DFT results

| compound | space group | method | remark | mixing energy relative to Na₂S and Na₂Se in the Fm-3m structure [meV atom⁻¹] |
|---|---|---|---|---|
| ordered Na₂Se₀.₅S₀.₅ | P4/mmm | HSE06 | doubtful: it includes the strain energy of another functional's geometry | 4.541 |